First-principles data

An O atom (bonded to 4 Zn; 3.26 Å from the defect) at interstitial H (charge -1; as H on metal; nearest metals Zn at 1.7 Å, Zn at 1.7 Å, Ga at 2.9 Å, Zn at 3.2 Å and Zn at 3.2 Å) in amorphous Ga-Zn mixed oxide with a molar Ga-to-Zn ratio of 1:5 was studied in r²SCAN (remark: not checked against measurements; a learned potential made the glass; usually not the lowest form at this charge; without the cell's charged background, about 0.2 eV higher per unit of positive charge; with the core hole its sign may differ), where its initial-state ΔBE(O 1s) vs. the O mean in the defect-free film equals 0.12 eV and its initial-state oxygen 1s core-electron binding energy minus that of the same atom without the defect equals -0.22 eV.

An O atom (bonded to 3 Ga; to 4 Ga without the defect; 3.41 Å from the defect) at interstitial H (charge -1; as a hydroxyl; nearest metals Ga at 2.5 Å, Ga at 2.5 Å, Ga at 2.7 Å, Ga at 2.9 Å and Ga at 3.1 Å) in amorphous Ga2O3 was studied in r²SCAN (remark: not checked against measurements; a learned potential made the glass; metals trap two of the electrons; without the cell's charged background, about 0.2 eV higher per unit of positive charge; with the core hole its sign may differ), where its initial-state ΔBE(O 1s) vs. the O mean in the defect-free film equals 0.46 eV and its initial-state oxygen 1s core-electron binding energy minus that of the same atom without the defect equals 0.35 eV.

An O atom (bonded to 1 In and 2 Ga; 2.99 Å from the defect) at an O vacancy holding one H (charge -1; as H on metal; the missing O was bonded to 1 In and 2 Ga; nearest metals Ga at 1.5 Å, In at 1.6 Å, Ga at 2.3 Å, Ga at 3.3 Å and In at 3.4 Å) in amorphous In-Ga mixed oxide with a molar In-to-Ga ratio of 1:2 was studied in r²SCAN (remark: not checked against measurements; a learned potential made the glass; metals trap two of the electrons, and in HSE06 such forms are almost never as stable as charge +1; without the cell's charged background, about 0.2 eV higher per unit of positive charge; with the core hole its sign may differ), where its initial-state ΔBE(O 1s) vs. the O mean in the defect-free film equals -0.13 eV and its initial-state oxygen 1s core-electron binding energy minus that of the same atom without the defect equals 0.00 eV.

An O atom (bonded to 1 Ga and 3 Zn; 3.36 Å from the defect) at an O vacancy with one H 4.0 Å away (charge -1; as H on metal; the missing O was bonded to 2 Ga and 2 Zn; the metals nearest to the vacant site are Ga at 1.3 Å, Zn at 1.8 Å, Zn at 2.0 Å, Zn at 3.1 Å and Ga at 3.6 Å) in amorphous In-Ga-Zn oxide (In:Ga:Zn = 1:3:6) was studied in r²SCAN (remark: not checked against measurements; a learned potential made the glass; metals trap two of the electrons, and in HSE06 such forms are almost never as stable as charge +1; includes a lasting rearrangement of the glass; without the cell's charged background, about 0.2 eV higher per unit of positive charge; with the core hole its sign may differ), where its initial-state ΔBE(O 1s) vs. the O mean in the defect-free film equals -0.11 eV and its initial-state oxygen 1s core-electron binding energy minus that of the same atom without the defect equals -0.14 eV.

An O atom (bonded to 3 In and 1 Zn; 2.62 Å from the defect) at an O vacancy holding two H (charge +2; as one H on metal and a hydroxyl; the missing O was bonded to 4 In; nearest metals In at 1.9 Å, In at 2.0 Å, In at 2.4 Å, In at 2.6 Å and In at 3.3 Å) in amorphous In-Zn mixed oxide with a molar In-to-Zn ratio of 2:1 was studied in r²SCAN (remark: not checked against measurements; a learned potential made the glass; includes a lasting rearrangement of the glass; without the cell's charged background, about 0.2 eV higher per unit of positive charge; with the core hole its sign may differ), where its initial-state ΔBE(O 1s) vs. the O mean in the defect-free film equals -0.53 eV and its initial-state oxygen 1s core-electron binding energy minus that of the same atom without the defect equals 0.09 eV.

An O atom (bonded to 2 In and 1 Ga; 3.59 Å from the defect) at an O vacancy (charge 0; the missing O was bonded to 4 In; nearest metals In at 1.8 Å, In at 2.1 Å, In at 2.3 Å, In at 2.7 Å and Ga at 3.7 Å) in amorphous In-Ga mixed oxide with a molar In-to-Ga ratio of 2:1 was studied in r²SCAN (remark: not checked against measurements; a learned potential made the glass; with the core hole its sign may differ), where its initial-state ΔBE(O 1s) vs. the O mean in the defect-free film equals -0.04 eV and its initial-state oxygen 1s core-electron binding energy minus that of the same atom without the defect equals 0.12 eV.

Within r²SCAN, an O atom (bonded to 3 In and 1 Ga; 2.63 Å from the defect) at an O vacancy (charge 0; the missing O was bonded to 2 In, 1 Ga and 1 Zn; nearest metals Zn at 1.7 Å, Ga at 1.7 Å, In at 2.4 Å, In at 2.4 Å and Ga at 3.3 Å) in non-crystalline In–Ga–Zn oxide with [In]:[Ga]:[Zn] = 4:1:1 (remark: not checked against measurements; a learned potential made the glass; with the core hole its sign may differ) is found to have an initial-state ΔBE(O 1s) vs. the O mean in the defect-free film of 0.37 eV and an initial-state oxygen 1s core-electron binding energy minus that of the same atom without the defect of 0.11 eV.

Within r²SCAN, an O atom (bonded to 2 In and 2 Zn; 3.40 Å from the defect) at an O vacancy holding two H (charge 0; as two H on metals; the missing O was bonded to 3 In and 1 Zn; nearest metals In at 1.7 Å, Zn at 2.3 Å, In at 2.4 Å, In at 2.7 Å and In at 3.6 Å) in amorphous In-Zn mixed oxide with a molar In-to-Zn ratio of 1:3 (remark: not checked against measurements; a learned potential made the glass; with the core hole its sign may differ) is found to have an initial-state ΔBE(O 1s) vs. the O mean in the defect-free film of 0.16 eV and an initial-state oxygen 1s core-electron binding energy minus that of the same atom without the defect of -0.01 eV.

Within r²SCAN, an O atom (bonded to 2 In, 1 Ga and 1 Zn; 1.82 Å from the defect) at interstitial H (charge +1; as a hydroxyl; nearest metals Ga at 2.5 Å, Zn at 2.6 Å, Zn at 2.8 Å, In at 2.9 Å and In at 2.9 Å) in non-crystalline In–Ga–Zn oxide with [In]:[Ga]:[Zn] = 2:3:1 (remark: not checked against measurements; a learned potential made the glass; without the cell's charged background, about 0.2 eV higher per unit of positive charge; with the core hole its sign may differ) is found to have an initial-state ΔBE(O 1s) vs. the O mean in the defect-free film of -0.40 eV and an initial-state oxygen 1s core-electron binding energy minus that of the same atom without the defect of 0.15 eV.

An O atom (bonded to 2 In and 2 Zn; 3.43 Å from the defect) at an O vacancy holding one H (charge +1; as H on metal; the missing O was bonded to 5 Zn; nearest metals Zn at 1.9 Å, Zn at 2.0 Å, Zn at 2.1 Å, Zn at 2.4 Å and Zn at 2.5 Å) in amorphous In-Zn mixed oxide with a molar In-to-Zn ratio of 1:2 was studied in r²SCAN (remark: not checked against measurements; a learned potential made the glass; without the cell's charged background, about 0.2 eV higher per unit of positive charge; with the core hole its sign may differ), where its initial-state ΔBE(O 1s) vs. the O mean in the defect-free film equals 0.21 eV and its initial-state oxygen 1s core-electron binding energy minus that of the same atom without the defect equals 0.08 eV.

An O atom (bonded to 4 Zn; 3.56 Å from the defect) at an O vacancy (charge 0; the missing O was bonded to 2 In and 2 Zn; nearest metals In at 1.5 Å, Zn at 2.0 Å, In at 2.5 Å, Zn at 2.5 Å and Zn at 3.3 Å) in amorphous In-Zn mixed oxide with a molar In-to-Zn ratio of 1:5 was studied in r²SCAN (remark: not checked against measurements; a learned potential made the glass; includes a lasting rearrangement of the glass; with the core hole its sign may differ), where its initial-state ΔBE(O 1s) vs. the O mean in the defect-free film equals -0.56 eV and its initial-state oxygen 1s core-electron binding energy minus that of the same atom without the defect equals 0.03 eV.

An O atom (bonded to 1 Ga and 2 Zn; 3.64 Å from the defect) at interstitial H (charge -1; as a hydroxyl; nearest metals Zn at 2.3 Å, Zn at 2.4 Å, In at 3.0 Å, Ga at 3.0 Å and In at 3.0 Å) in InGaZnO$_4$ (amorphous, quench rate = 270 K/ps) was studied in r²SCAN (remark: not checked against measurements; a learned potential made the glass; metals trap two of the electrons, and in HSE06 such forms are almost never as stable as charge +1; without the cell's charged background, about 0.2 eV higher per unit of positive charge; with the core hole its sign may differ), where its initial-state ΔBE(O 1s) vs. the O mean in the defect-free film equals -0.28 eV and its initial-state oxygen 1s core-electron binding energy minus that of the same atom without the defect equals -0.45 eV.

Within r²SCAN, an O atom (bonded to 3 In; 3.35 Å from the defect) at interstitial H (charge -1; as a hydroxyl; nearest metals Zn at 2.5 Å, Zn at 2.6 Å, Ga at 2.6 Å, Zn at 2.7 Å and Zn at 3.0 Å) in non-crystalline In–Ga–Zn oxide with [In]:[Ga]:[Zn] = 5:1:6 (remark: not checked against measurements; a learned potential made the glass; it may ionize in a larger cell; metals trap two of the electrons, and in HSE06 such forms are almost never as stable as charge +1; includes a lasting rearrangement of the glass; without the cell's charged background, about 0.2 eV higher per unit of positive charge; with the core hole its sign may differ) is found to have an initial-state ΔBE(O 1s) vs. the O mean in the defect-free film of -0.71 eV and an initial-state oxygen 1s core-electron binding energy minus that of the same atom without the defect of -0.41 eV.

An O atom (bonded to 2 Ga and 1 Zn; 3.98 Å from the defect) at an O vacancy holding two H (charge 0; as two H on metals; the missing O was bonded to 1 In, 1 Ga and 1 Zn; nearest metals Ga at 1.7 Å, Zn at 2.1 Å, In at 2.3 Å, Ga at 3.3 Å and Ga at 3.7 Å) in non-crystalline In–Ga–Zn oxide with [In]:[Ga]:[Zn] = 1:4:1 was studied in r²SCAN (remark: not checked against measurements; a learned potential made the glass; with the core hole its sign may differ), where its initial-state ΔBE(O 1s) vs. the O mean in the defect-free film equals -0.76 eV and its initial-state oxygen 1s core-electron binding energy minus that of the same atom without the defect equals -0.10 eV.

Within r²SCAN, an O atom (bonded to 1 In, 1 Ga and 2 Zn; 3.21 Å from the defect) at an O vacancy holding one H (charge +1; as H on metal; the missing O was bonded to 2 In and 2 Zn; nearest metals Zn at 1.9 Å, Zn at 2.0 Å, In at 2.2 Å, In at 2.4 Å and Ga at 3.3 Å) in non-crystalline In–Ga–Zn oxide with [In]:[Ga]:[Zn] = 5:1:3 (remark: not checked against measurements; a learned potential made the glass; without the cell's charged background, about 0.2 eV higher per unit of positive charge; with the core hole its sign may differ) is found to have an initial-state ΔBE(O 1s) vs. the O mean in the defect-free film of 0.25 eV and an initial-state oxygen 1s core-electron binding energy minus that of the same atom without the defect of 0.09 eV.

An O atom (bonded to 4 Zn; 3.13 Å from the defect) at an O vacancy (charge 0; the missing O was bonded to 2 Ga and 2 Zn; nearest metals Ga at 1.5 Å, Zn at 1.5 Å, Ga at 1.9 Å, Zn at 2.9 Å and Ga at 3.5 Å) in amorphous Ga-Zn mixed oxide with a molar Ga-to-Zn ratio of 1:2 was studied in r²SCAN (remark: not checked against measurements; a learned potential made the glass; with the core hole its sign may differ), where its initial-state ΔBE(O 1s) vs. the O mean in the defect-free film equals -0.04 eV and its initial-state oxygen 1s core-electron binding energy minus that of the same atom without the defect equals -0.15 eV.

Within r²SCAN, an O atom (bonded to 1 In and 3 Zn; 3.41 Å from the defect) at an O vacancy (charge 0; the missing O was bonded to 1 In, 1 Ga and 1 Zn; nearest metals Ga at 1.6 Å, Zn at 1.8 Å, In at 2.5 Å, Zn at 3.2 Å and Ga at 3.3 Å) in non-crystalline In–Ga–Zn oxide with [In]:[Ga]:[Zn] = 1:2:1 (remark: not checked against measurements; a learned potential made the glass; with the core hole its sign may differ) is found to have an initial-state ΔBE(O 1s) vs. the O mean in the defect-free film of 0.89 eV and an initial-state oxygen 1s core-electron binding energy minus that of the same atom without the defect of 0.28 eV.

Within r²SCAN, an O vacancy holding one H (charge +1) in amorphous Ga-Zn mixed oxide with a molar Ga-to-Zn ratio of 5:1 (remark: not checked against measurements; a learned potential made the glass; without the cell's charged background, about 0.2 eV higher per unit of positive charge; with the core hole its sign may differ; some sites include a lasting rearrangement of the glass) is found to have an initial-state O 1s binding energy shift (averaged over O atoms within 4 Å of the defect, relative to the same atoms in the defect-free structure, mean of 24 sites) of 0.11 eV, a defect-induced change in the average initial-state 1s binding energy of the same oxygen atoms within 4 Å of the defect (minimum across 24 sites) of -0.08 eV and a ΔBE(O 1s) (initial state, with defect minus without for the same atoms, mean over O at r ≤ 4 Å from the defect, max over 24 sites) of 0.33 eV.

Within r²SCAN, an O atom (bonded to 2 In and 1 Ga; 2.75 Å from the defect) at interstitial H (charge +1; as a hydroxyl; nearest metals Ga at 2.2 Å, In at 2.6 Å, In at 3.0 Å, Ga at 3.1 Å and In at 3.2 Å) in amorphous In-Ga mixed oxide with a molar In-to-Ga ratio of 3:1 (remark: not checked against measurements; a learned potential made the glass; without the cell's charged background, about 0.2 eV higher per unit of positive charge; with the core hole its sign may differ) is found to have an initial-state ΔBE(O 1s) vs. the O mean in the defect-free film of -0.42 eV and an initial-state oxygen 1s core-electron binding energy minus that of the same atom without the defect of 0.01 eV.

Within r²SCAN, an O atom (of a hydroxyl; neighbours Zn at 2.03 Å (which has 4 O), Ga at 2.09 Å (5 O), Zn at 2.09 Å (4 O); H at 0.973 Å; 0.97 Å from the defect) at interstitial H (charge +1; as a hydroxyl; nearest metals Ga at 2.3 Å, Zn at 2.5 Å, Zn at 2.5 Å, Ga at 2.9 Å and Ga at 3.1 Å) in amorphous Ga-Zn oxide (Ga:Zn = 2:1) (remark: not checked against measurements; a learned potential made the glass; without the cell's charged background, about 0.2 eV higher per unit of positive charge; with the core hole its sign may differ) is found to have an initial-state ΔBE(O 1s) vs. the O mean in the defect-free film of 1.35 eV and an initial-state oxygen 1s core-electron binding energy minus that of the same atom without the defect of 2.11 eV.

Within r²SCAN, an O atom (bonded to 1 In, 1 Ga and 1 Zn; 2.92 Å from the defect) at an O vacancy holding one H (charge -1; as H on metal; the missing O was bonded to 2 In and 2 Ga; nearest metals Ga at 1.7 Å, Ga at 1.9 Å, In at 2.9 Å, In at 3.4 Å and In at 3.4 Å) in non-crystalline In–Ga–Zn oxide with [In]:[Ga]:[Zn] = 3:2:1 (remark: not checked against measurements; a learned potential made the glass; it may ionize in a larger cell; metals trap two of the electrons, and in HSE06 such forms are almost never as stable as charge +1; includes a lasting rearrangement of the glass; without the cell's charged background, about 0.2 eV higher per unit of positive charge; with the core hole its sign may differ) is found to have an initial-state ΔBE(O 1s) vs. the O mean in the defect-free film of -0.04 eV and an initial-state oxygen 1s core-electron binding energy minus that of the same atom without the defect of 0.17 eV.

Within r²SCAN, an O atom (neighbours Ga at 1.99 Å (which has 5 O), Zn at 2.00 Å (6 O), Zn at 2.04 Å (4 O), Ga at 2.05 Å (5 O)) in amorphous Ga-Zn mixed oxide with a molar Ga-to-Zn ratio of 1:1 (defect-free, quenched sample 4) (remark: not checked against measurements; a learned potential made the glass) is found to have an initial-state ΔBE(O 1s) vs. the O mean in the defect-free film of -0.85 eV.

An O atom (bonded to 3 In and 1 Zn; 3.53 Å from the defect) at an O vacancy holding two H (charge 0; as two H on metals; the missing O was bonded to 2 In and 1 Ga; nearest metals In at 1.8 Å, In at 2.1 Å, Ga at 2.9 Å, In at 3.2 Å and In at 3.5 Å) in non-crystalline In–Ga–Zn oxide with [In]:[Ga]:[Zn] = 10:1:1 was studied in r²SCAN (remark: not checked against measurements; a learned potential made the glass; with the core hole its sign may differ), where its initial-state ΔBE(O 1s) vs. the O mean in the defect-free film equals -0.19 eV and its initial-state oxygen 1s core-electron binding energy minus that of the same atom without the defect equals 0.06 eV.

Within r²SCAN, an O atom (bonded to 3 In and 1 Zn; 3.64 Å from the defect) at an O vacancy (charge +2; the missing O was bonded to 1 In, 1 Ga and 1 Zn; nearest metals Zn at 1.8 Å, Ga at 2.0 Å, In at 2.6 Å, In at 3.3 Å and In at 3.4 Å) in non-crystalline In–Ga–Zn oxide with [In]:[Ga]:[Zn] = 3:1:2 (remark: not checked against measurements; a learned potential made the glass; the structure isn't a minimum in HSE06; without the cell's charged background, about 0.2 eV higher per unit of positive charge; with the core hole its sign may differ) is found to have an initial-state ΔBE(O 1s) vs. the O mean in the defect-free film of 0.20 eV and an initial-state oxygen 1s core-electron binding energy minus that of the same atom without the defect of 0.23 eV.

An O atom (bonded to 2 In and 2 Zn; 3.59 Å from the defect) at interstitial H (charge +1; as a hydroxyl; nearest metals Zn at 2.4 Å, Ga at 2.4 Å, In at 2.4 Å, Zn at 2.6 Å and In at 2.7 Å) in non-crystalline In–Ga–Zn oxide with [In]:[Ga]:[Zn] = 2:1:3 was studied in r²SCAN (remark: not checked against measurements; a learned potential made the glass; includes a lasting rearrangement of the glass; without the cell's charged background, about 0.2 eV higher per unit of positive charge; with the core hole its sign may differ), where its initial-state ΔBE(O 1s) vs. the O mean in the defect-free film equals 0.15 eV and its initial-state oxygen 1s core-electron binding energy minus that of the same atom without the defect equals 0.38 eV.

An O atom (bonded to 3 Ga; 3.68 Å from the defect) at an O vacancy (charge +2; the missing O was bonded to 1 In and 2 Ga; nearest metals Ga at 2.2 Å, Ga at 2.4 Å, Ga at 2.8 Å, Ga at 2.8 Å and In at 2.9 Å) in amorphous In-Ga mixed oxide with a molar In-to-Ga ratio of 1:5 was studied in r²SCAN (remark: not checked against measurements; a learned potential made the glass; without the cell's charged background, about 0.2 eV higher per unit of positive charge; with the core hole its sign may differ), where its initial-state ΔBE(O 1s) vs. the O mean in the defect-free film equals -0.14 eV and its initial-state oxygen 1s core-electron binding energy minus that of the same atom without the defect equals 0.14 eV.

An O atom (bonded to 4 In; 3.09 Å from the defect) at an O vacancy holding two H (charge 0; as two H on metals; the missing O was bonded to 2 In and 1 Ga; nearest metals In at 1.8 Å, Ga at 2.0 Å, In at 2.9 Å, Zn at 3.1 Å and In at 3.3 Å) in non-crystalline In–Ga–Zn oxide with [In]:[Ga]:[Zn] = 3:1:1 was studied in r²SCAN (remark: not checked against measurements; a learned potential made the glass; includes a lasting rearrangement of the glass; with the core hole its sign may differ), where its initial-state ΔBE(O 1s) vs. the O mean in the defect-free film equals 1.07 eV and its initial-state oxygen 1s core-electron binding energy minus that of the same atom without the defect equals 0.37 eV.

Within r²SCAN, an O atom (bonded to 1 In and 3 Zn; 2.98 Å from the defect) at interstitial H (charge -1; as H on metal; nearest metals Zn at 1.6 Å, In at 2.0 Å, Zn at 2.7 Å, Zn at 2.8 Å and Zn at 3.1 Å) in non-crystalline In–Ga–Zn oxide with [In]:[Ga]:[Zn] = 4:2:3 (remark: not checked against measurements; a learned potential made the glass; usually not the lowest form at this charge; includes a lasting rearrangement of the glass; without the cell's charged background, about 0.2 eV higher per unit of positive charge; with the core hole its sign may differ) is found to have an initial-state ΔBE(O 1s) vs. the O mean in the defect-free film of 0.19 eV and an initial-state oxygen 1s core-electron binding energy minus that of the same atom without the defect of 0.06 eV.

Within r²SCAN, an O atom (bonded to 3 In; to 4 In without the defect; 1.57 Å from the defect) at an O vacancy (charge +2; the missing O was bonded to 3 In and 1 Zn; nearest metals Zn at 1.3 Å, In at 2.3 Å, In at 2.4 Å, In at 2.9 Å and Zn at 3.2 Å) in amorphous In-Zn mixed oxide with a molar In-to-Zn ratio of 5:1 (remark: not checked against measurements; a learned potential made the glass; includes a lasting rearrangement of the glass; without the cell's charged background, about 0.2 eV higher per unit of positive charge; with the core hole its sign may differ) is found to have an initial-state ΔBE(O 1s) vs. the O mean in the defect-free film of 0.26 eV and an initial-state oxygen 1s core-electron binding energy minus that of the same atom without the defect of 0.27 eV.

An O atom (bonded to 3 In and 1 Zn; 3.41 Å from the defect) at interstitial H (charge +1; as a hydroxyl; nearest metals Zn at 2.5 Å, Zn at 2.5 Å, Ga at 2.5 Å, In at 2.7 Å and In at 3.2 Å) in amorphous In-Ga-Zn oxide (In:Ga:Zn = 2:1:2) was studied in r²SCAN (remark: not checked against measurements; a learned potential made the glass; without the cell's charged background, about 0.2 eV higher per unit of positive charge; with the core hole its sign may differ), where its initial-state ΔBE(O 1s) vs. the O mean in the defect-free film equals 0.21 eV and its initial-state oxygen 1s core-electron binding energy minus that of the same atom without the defect equals 0.31 eV.